Calculated properties

Formula  Symmetry  Case  Method  Result
fluorite-type PtGa2  Fm-3m  lattice fixed to that of PtAl2  PBE  density of states within about 0.2 eV of the Fermi level 0.389 states/eV per atom; mean Fermi velocity 10.46 10⁵ m/s; shear modulus (Hill average) 17.09 GPa; Young's modulus (Hill average) 49.21 GPa; elastic constant C11 155.3 GPa; elastic constant C12 126.6 GPa
c-Na3SbS4  -  uniaxial strain ε = -2% along [111]  HSE06@PBE  calculated smallest direct gap 2.981 eV
ordered TiSi0.625Ge0.375  P2/m  -  PBEsol  bulk modulus 136 GPa
ScGa2Al3N6  Cm  -  PBEsol  volume 11 Å³/atom